Relaxed structures from a DFT study of the ligand transfer Cl* + Hhfac → hfac* + HCl, which hands hfac to a top La atom (originally bonded to 8 Cl) on LaCl3(10-10)

They can include metastable forms and reference structures, such as a clean host or a free molecule. Learned potentials proposed many of the starting structures, and made any amorphous part.

A slab (C5Cl72F6H2La24O2), relaxed in r2SCAN+rVV10 with the first 24 atoms held:
111
Lattice="14.9225 0 0 7.4612 13.1115 0 0 0 30" pbc="T T F"
Cl 4.605 1.092 6.001
Cl 12.065 1.092 6
Cl 4.604 5.463 6
Cl 12.065 5.463 6
Cl 12.065 9.834 6
Cl 19.526 9.833 6
Cl 1.692 1.092 7.38
Cl 9.152 1.092 7.381
Cl 9.153 5.463 7.381
Cl 16.614 5.463 7.381
Cl 9.153 9.833 7.381
Cl 16.614 9.833 7.381
La 3.735 3.277 7.649
La 11.196 3.277 7.649
La 11.196 7.648 7.649
La 18.657 7.647 7.649
La 11.196 12.018 7.649
La 18.657 12.018 7.649
Cl 6.613 3.278 7.957
Cl 14.074 3.277 7.956
Cl 6.613 7.648 7.957
Cl 14.074 7.648 7.956
Cl 14.074 12.018 7.957
Cl 21.535 12.018 7.956
Cl 4.499 1.092 9.486
Cl 11.957 1.092 9.479
Cl 4.498 5.459 9.485
Cl 11.958 5.463 9.485
Cl 11.959 9.837 9.485
Cl 19.419 9.833 9.485
La 7.432 1.091 9.776
La 14.887 1.095 9.767
La 7.431 5.457 9.769
La 14.885 5.462 9.769
La 7.426 9.835 9.764
La 14.891 9.838 9.772
Cl 1.931 3.276 9.971
Cl 9.401 3.274 9.97
Cl 9.395 7.649 9.968
Cl 16.856 7.646 9.971
Cl 9.392 12.023 9.97
Cl 16.861 12.019 9.971
Cl 6.299 3.27 11.391
Cl 13.733 3.269 11.386
Cl 6.286 7.64 11.372
Cl 13.744 7.656 11.379
Cl 13.759 12.022 11.393
Cl 21.195 12.032 11.381
Cl 1.154 1.097 12.479
Cl 8.647 1.089 12.483
Cl 8.643 5.458 12.469
Cl 16.08 5.453 12.467
Cl 8.628 9.844 12.456
Cl 16.099 9.837 12.478
Cl 20.431 9.816 13.837
Cl 5.539 1.09 13.901
Cl 5.525 5.449 13.874
Cl 12.968 5.476 13.865
Cl 12.983 9.85 13.886
Cl 12.968 1.098 13.961
La 7.517 3.271 14.102
La 14.924 3.279 14.089
La 14.935 7.645 14.076
La 7.483 7.65 14.063
La 7.472 12.022 14.069
La 14.973 12.025 14.108
Cl 17.874 7.62 14.339
Cl 2.947 3.263 14.371
Cl 10.421 3.264 14.42
Cl 10.415 7.672 14.353
Cl 10.407 12.034 14.371
Cl 17.878 12.041 14.438
Cl 0.82 1.096 15.932
Cl 8.322 1.089 15.945
Cl 8.284 5.497 15.885
Cl 15.765 5.46 15.893
Cl 8.298 9.838 15.877
Cl 15.752 9.805 15.896
La 3.719 1.096 16.199
La 3.727 5.451 16.187
La 11.157 5.493 16.19
La 11.172 9.843 16.196
La 18.632 9.785 16.152
La 11.22 1.124 16.4
Cl 20.674 11.936 16.424
Cl 5.773 3.278 16.473
Cl 13.207 3.352 16.468
Cl 5.76 7.651 16.457
Cl 13.211 7.654 16.47
Cl 13.212 12.018 16.494
Cl 17.769 7.619 17.835
Cl 2.883 3.275 17.863
Cl 10.225 3.396 17.86
Cl 10.291 7.689 17.852
Cl 17.691 11.898 17.888
Cl 10.279 12.036 17.864
O 12.436 0.914 18.645
H 19.613 11.915 19.027
F 14.989 2.832 19.149
F 7.691 9.866 19.235
C 13.455 1.038 19.337
O 20.241 11.263 19.418
F 12.928 3.346 19.605
C 13.886 2.452 19.802
C 21.386 11.783 19.77
C 21.755 13.094 19.784
H 0.329 0.233 20.217
C 7.412 10.69 20.25
F 8.553 11.194 20.717
F 14.173 2.425 21.115
F 6.836 9.976 21.224

A slab (C5Cl72F6H2La24O2), relaxed in r2SCAN+rVV10 with the first 24 atoms held:
111
Lattice="14.9225 0 0 7.4612 13.1115 0 0 0 30" pbc="T T F"
Cl 4.605 1.092 6.001
Cl 12.065 1.092 6
Cl 4.604 5.463 6
Cl 12.065 5.463 6
Cl 12.065 9.834 6
Cl 19.526 9.833 6
Cl 1.692 1.092 7.38
Cl 9.152 1.092 7.381
Cl 9.153 5.463 7.381
Cl 16.614 5.463 7.381
Cl 9.153 9.833 7.381
Cl 16.614 9.833 7.381
La 3.735 3.277 7.649
La 11.196 3.277 7.649
La 11.196 7.648 7.649
La 18.657 7.647 7.649
La 11.196 12.018 7.649
La 18.657 12.018 7.649
Cl 6.613 3.278 7.957
Cl 14.074 3.277 7.956
Cl 6.613 7.648 7.957
Cl 14.074 7.648 7.956
Cl 14.074 12.018 7.957
Cl 21.535 12.018 7.956
Cl 4.501 1.092 9.487
Cl 11.956 1.092 9.478
Cl 4.499 5.458 9.485
Cl 11.957 5.464 9.485
Cl 11.96 9.838 9.485
Cl 19.419 9.831 9.485
La 7.433 1.092 9.777
La 14.885 1.093 9.77
La 7.432 5.456 9.769
La 14.885 5.46 9.767
La 7.425 9.835 9.766
La 14.892 9.839 9.769
Cl 1.931 3.275 9.971
Cl 9.402 3.275 9.97
Cl 16.855 7.646 9.97
Cl 9.396 7.65 9.969
Cl 9.392 12.022 9.971
Cl 16.862 12.02 9.97
Cl 6.306 3.272 11.395
Cl 13.728 3.265 11.385
Cl 6.288 7.636 11.372
Cl 13.743 7.657 11.375
Cl 13.764 12.025 11.395
Cl 21.189 12.03 11.381
Cl 1.144 1.092 12.478
Cl 8.651 1.09 12.488
Cl 16.077 5.449 12.459
Cl 8.65 5.457 12.47
Cl 8.624 9.846 12.461
Cl 16.102 9.842 12.472
Cl 20.433 9.808 13.836
Cl 5.548 1.094 13.891
Cl 5.532 5.445 13.875
Cl 12.969 5.474 13.852
Cl 12.983 9.855 13.872
Cl 12.966 1.092 13.982
La 7.533 3.274 14.108
La 14.912 3.279 14.092
La 7.482 7.647 14.063
La 14.944 7.646 14.061
La 7.449 12.015 14.078
La 14.983 12.025 14.113
Cl 2.949 3.28 14.348
Cl 17.876 7.617 14.333
Cl 10.421 7.676 14.338
Cl 10.427 3.252 14.436
Cl 10.402 12.03 14.381
Cl 17.879 12.039 14.431
Cl 0.842 1.095 15.893
Cl 8.295 5.501 15.884
Cl 15.762 5.468 15.881
Cl 8.308 9.833 15.89
Cl 15.741 9.802 15.884
Cl 8.315 1.086 15.964
La 3.729 1.131 16.158
La 3.718 5.462 16.182
La 11.179 5.486 16.18
La 11.178 9.822 16.163
La 18.631 9.798 16.165
La 11.221 1.084 16.437
Cl 5.761 3.287 16.481
Cl 13.231 3.358 16.502
Cl 5.759 7.641 16.456
Cl 13.217 7.66 16.455
Cl 20.68 11.904 16.459
Cl 13.177 12.015 16.501
Cl 2.832 3.257 17.847
Cl 17.766 7.605 17.841
Cl 10.309 7.702 17.844
Cl 10.261 3.456 17.874
Cl 17.724 11.83 17.883
Cl 10.259 12.092 17.905
O 12.344 1.018 18.618
H 8.429 12.909 18.622
O 14.994 0.161 18.835
C 12.43 1.018 19.847
F 10.054 1.169 19.951
C 14.799 0.395 20.101
C 13.606 0.802 20.618
F 2.114 0.888 20.601
C 11.154 1.296 20.679
C 1.072 0.157 21.019
F 8.888 11.976 20.972
F 11.209 2.543 21.173
F 11.074 0.448 21.717
H 13.538 0.924 21.687
F 0.812 0.476 22.285

A slab (C5Cl72F6H2La24O2), relaxed in r2SCAN+rVV10 with the first 24 atoms held:
111
Lattice="14.9225 0 0 7.4612 13.1115 0 0 0 30" pbc="T T F"
Cl 4.605 1.092 6.001
Cl 12.065 1.092 6
Cl 4.604 5.463 6
Cl 12.065 5.463 6
Cl 12.065 9.834 6
Cl 19.526 9.833 6
Cl 1.692 1.092 7.38
Cl 9.152 1.092 7.381
Cl 9.153 5.463 7.381
Cl 16.614 5.463 7.381
Cl 9.153 9.833 7.381
Cl 16.614 9.833 7.381
La 3.735 3.277 7.649
La 11.196 3.277 7.649
La 11.196 7.648 7.649
La 18.657 7.647 7.649
La 11.196 12.018 7.649
La 18.657 12.018 7.649
Cl 6.613 3.278 7.957
Cl 14.074 3.277 7.956
Cl 6.613 7.648 7.957
Cl 14.074 7.648 7.956
Cl 14.074 12.018 7.957
Cl 21.535 12.018 7.956
Cl 4.499 1.092 9.486
Cl 11.958 1.092 9.481
Cl 4.499 5.459 9.485
Cl 11.958 5.463 9.485
Cl 11.959 9.837 9.485
Cl 19.419 9.832 9.485
La 7.431 1.092 9.776
La 14.887 1.093 9.769
La 7.43 5.457 9.77
La 14.886 5.461 9.767
La 7.425 9.835 9.766
La 14.891 9.838 9.77
Cl 1.932 3.276 9.969
Cl 9.4 3.275 9.97
Cl 9.395 7.648 9.969
Cl 16.856 7.647 9.969
Cl 9.393 12.02 9.969
Cl 16.861 12.02 9.97
Cl 6.299 3.271 11.393
Cl 13.736 3.271 11.386
Cl 6.285 7.64 11.377
Cl 13.746 7.656 11.377
Cl 13.76 12.025 11.393
Cl 21.197 12.026 11.385
Cl 1.154 1.095 12.469
Cl 8.649 1.092 12.485
Cl 8.643 5.456 12.472
Cl 16.085 5.454 12.462
Cl 8.627 9.841 12.46
Cl 16.103 9.839 12.471
Cl 5.543 1.092 13.903
Cl 12.974 1.094 13.943
Cl 5.529 5.446 13.88
Cl 12.973 5.474 13.856
Cl 12.988 9.849 13.88
Cl 20.438 9.822 13.858
La 7.515 3.271 14.106
La 14.931 3.282 14.088
La 7.484 7.649 14.068
La 14.946 7.648 14.067
La 7.476 12.016 14.08
La 14.976 12.023 14.105
Cl 17.88 7.623 14.346
Cl 10.421 7.672 14.346
Cl 2.954 3.27 14.362
Cl 10.427 3.264 14.423
Cl 10.416 12.028 14.361
Cl 17.889 12.028 14.415
Cl 0.837 1.096 15.876
Cl 8.334 1.086 15.945
Cl 8.297 5.494 15.886
Cl 15.762 5.465 15.885
Cl 8.302 9.832 15.885
Cl 15.753 9.803 15.887
La 3.716 1.093 16.198
La 3.72 5.449 16.189
La 11.177 5.502 16.171
La 11.18 9.848 16.191
La 18.633 9.796 16.177
La 11.24 1.082 16.341
Cl 5.766 3.276 16.487
Cl 13.209 3.351 16.497
Cl 5.76 7.64 16.463
Cl 13.22 7.654 16.461
Cl 20.677 11.949 16.479
Cl 13.223 12.019 16.488
Cl 2.835 3.268 17.849
Cl 17.769 7.613 17.848
Cl 10.309 7.676 17.846
Cl 10.291 12.028 17.849
Cl 10.2 3.404 17.87
Cl 17.707 11.875 17.875
F 14.717 0.739 18.725
O 12.106 1.13 18.695
H 10.296 1.759 19.503
C 14.057 0.191 19.731
C 12.564 0.589 19.711
F 21.631 11.968 19.663
O 9.792 1.396 20.263
C 11.824 0.272 20.874
F 14.619 0.592 20.884
C 10.519 0.638 21.033
H 19.76 12.816 21.659
F 16.106 12.602 21.844
C 9.713 0.183 22.244
F 9.292 1.243 22.942
F 17.901 12.52 23.054

A slab (C5Cl71F6HLa24O2), relaxed in r2SCAN+rVV10 with the first 24 atoms held:
109
Lattice="14.9225 0 0 7.4612 13.1115 0 0 0 30" pbc="T T F"
Cl 4.605 1.092 6.001
Cl 12.065 1.092 6
Cl 4.604 5.463 6
Cl 12.065 5.463 6
Cl 12.065 9.834 6
Cl 19.526 9.833 6
Cl 1.692 1.092 7.38
Cl 9.152 1.092 7.381
Cl 9.153 5.463 7.381
Cl 16.614 5.463 7.381
Cl 9.153 9.833 7.381
Cl 16.614 9.833 7.381
La 3.735 3.277 7.649
La 11.196 3.277 7.649
La 11.196 7.648 7.649
La 18.657 7.647 7.649
La 11.196 12.018 7.649
La 18.657 12.018 7.649
Cl 6.613 3.278 7.957
Cl 14.074 3.277 7.956
Cl 6.613 7.648 7.957
Cl 14.074 7.648 7.956
Cl 14.074 12.018 7.957
Cl 21.535 12.018 7.956
Cl 4.502 1.095 9.485
Cl 11.955 1.092 9.479
Cl 4.502 5.459 9.485
Cl 11.955 5.463 9.479
Cl 11.957 9.84 9.487
Cl 19.418 9.826 9.487
La 7.436 1.1 9.777
La 14.883 1.097 9.768
La 7.436 5.455 9.777
La 14.883 5.457 9.768
La 7.426 9.83 9.763
La 14.887 9.835 9.763
Cl 1.931 3.277 9.969
Cl 9.404 3.277 9.973
Cl 9.399 7.642 9.973
Cl 16.852 7.641 9.969
Cl 9.39 12.025 9.97
Cl 16.86 12.024 9.974
Cl 6.307 3.277 11.4
Cl 13.719 3.277 11.384
Cl 6.302 7.623 11.386
Cl 13.728 7.646 11.368
Cl 13.763 12.043 11.386
Cl 21.189 12.02 11.368
Cl 8.622 9.844 12.448
Cl 16.084 9.822 12.448
Cl 1.131 1.116 12.469
Cl 8.661 1.119 12.511
Cl 8.661 5.436 12.511
Cl 16.053 5.439 12.47
Cl 20.438 9.796 13.837
Cl 12.977 9.87 13.837
Cl 5.542 1.113 13.902
Cl 12.943 1.079 13.882
Cl 5.542 5.442 13.902
Cl 12.943 5.475 13.883
La 7.505 3.277 14.136
La 14.877 3.277 14.117
La 7.498 7.648 14.088
La 14.923 7.643 14.051
La 7.462 12.023 14.051
La 14.959 12.018 14.087
Cl 17.863 7.585 14.322
Cl 10.414 7.713 14.33
Cl 17.876 11.953 14.33
Cl 10.402 12.081 14.321
Cl 2.922 3.277 14.364
Cl 10.377 3.278 14.655
Cl 15.742 9.789 15.847
Cl 8.28 9.877 15.847
Cl 0.794 1.093 15.897
Cl 15.716 5.462 15.898
Cl 8.319 1.058 15.975
Cl 8.318 5.496 15.976
La 18.628 9.742 16.149
La 11.167 9.924 16.148
La 3.692 1.114 16.191
La 3.692 5.44 16.192
La 11.206 0.914 16.253
La 11.206 5.64 16.253
Cl 5.753 3.277 16.506
Cl 13.132 3.277 16.518
Cl 5.755 7.627 16.469
Cl 13.215 7.737 16.462
Cl 20.676 11.93 16.461
Cl 13.216 12.039 16.469
Cl 17.741 7.588 17.834
Cl 10.23 7.89 17.802
Cl 17.692 11.775 17.803
Cl 10.28 12.078 17.833
Cl 2.813 3.277 17.852
O 11.035 1.843 18.403
O 11.032 4.709 18.404
F 12.68 0.009 19.513
C 11.51 2.05 19.548
F 12.663 6.551 19.528
C 11.504 4.502 19.55
C 11.715 3.276 20.172
C 11.927 0.778 20.313
C 11.909 5.775 20.32
F 10.843 0.084 20.672
F 10.819 6.462 20.674
H 12.138 3.276 21.163
F 12.635 1.042 21.416
F 12.611 5.513 21.428

A slab (C5Cl72F6H2La24O2), relaxed in r2SCAN+rVV10 with the first 24 atoms held:
111
Lattice="14.9225 0 0 7.4612 13.1115 0 0 0 30" pbc="T T F"
Cl 4.605 1.092 6.001
Cl 12.065 1.092 6
Cl 4.604 5.463 6
Cl 12.065 5.463 6
Cl 12.065 9.834 6
Cl 19.526 9.833 6
Cl 1.692 1.092 7.38
Cl 9.152 1.092 7.381
Cl 9.153 5.463 7.381
Cl 16.614 5.463 7.381
Cl 9.153 9.833 7.381
Cl 16.614 9.833 7.381
La 3.735 3.277 7.649
La 11.196 3.277 7.649
La 11.196 7.648 7.649
La 18.657 7.647 7.649
La 11.196 12.018 7.649
La 18.657 12.018 7.649
Cl 6.613 3.278 7.957
Cl 14.074 3.277 7.956
Cl 6.613 7.648 7.957
Cl 14.074 7.648 7.956
Cl 14.074 12.018 7.957
Cl 21.535 12.018 7.956
Cl 4.499 1.092 9.486
Cl 11.958 1.092 9.481
Cl 4.499 5.459 9.485
Cl 11.958 5.463 9.485
Cl 11.959 9.836 9.485
Cl 19.419 9.832 9.485
La 7.431 1.092 9.776
La 14.887 1.093 9.769
La 7.43 5.458 9.77
La 14.886 5.461 9.767
La 7.426 9.835 9.767
La 14.891 9.838 9.77
Cl 1.932 3.276 9.969
Cl 9.4 3.276 9.97
Cl 9.395 7.648 9.969
Cl 16.856 7.647 9.969
Cl 9.394 12.02 9.969
Cl 16.861 12.02 9.97
Cl 6.298 3.271 11.393
Cl 13.736 3.27 11.385
Cl 6.285 7.64 11.377
Cl 13.745 7.655 11.376
Cl 13.76 12.024 11.392
Cl 21.198 12.026 11.385
Cl 1.154 1.094 12.47
Cl 8.648 1.092 12.484
Cl 8.643 5.456 12.471
Cl 16.085 5.453 12.461
Cl 8.628 9.841 12.46
Cl 16.102 9.838 12.469
Cl 5.542 1.091 13.904
Cl 12.974 1.092 13.942
Cl 5.529 5.446 13.879
Cl 12.972 5.474 13.855
Cl 12.987 9.85 13.88
Cl 20.439 9.823 13.857
La 7.514 3.271 14.105
La 14.931 3.281 14.089
La 7.484 7.649 14.068
La 14.945 7.647 14.066
La 7.476 12.016 14.083
La 14.975 12.022 14.106
Cl 17.88 7.621 14.343
Cl 10.42 7.673 14.348
Cl 2.954 3.269 14.363
Cl 10.426 3.264 14.421
Cl 10.415 12.028 14.364
Cl 17.888 12.027 14.409
Cl 0.835 1.096 15.881
Cl 8.333 1.087 15.943
Cl 8.296 5.494 15.886
Cl 15.762 5.465 15.885
Cl 8.302 9.832 15.886
Cl 15.752 9.8 15.884
La 3.716 1.092 16.201
La 3.72 5.448 16.189
La 11.176 5.501 16.172
La 11.181 9.848 16.193
La 18.632 9.794 16.173
La 11.237 1.083 16.336
Cl 5.766 3.276 16.487
Cl 13.207 3.352 16.494
Cl 5.76 7.64 16.461
Cl 13.22 7.653 16.461
Cl 20.676 11.949 16.482
Cl 13.226 12.019 16.494
Cl 2.836 3.268 17.85
Cl 17.769 7.613 17.846
Cl 10.308 7.676 17.847
Cl 10.199 3.404 17.87
Cl 17.698 11.869 17.862
Cl 10.29 12.027 17.851
F 14.709 0.752 18.75
O 12.101 1.131 18.684
H 10.274 1.74 19.482
C 14.04 0.195 19.745
C 12.54 0.561 19.693
F 21.646 11.974 19.687
O 9.75 1.333 20.207
C 11.77 0.188 20.82
F 14.567 0.614 20.908
C 10.458 0.536 20.955
F 16.021 12.451 21.622
H 19.688 12.698 21.591
C 9.612 0.002 22.106
F 9.166 1.013 22.859
F 17.774 12.286 22.885
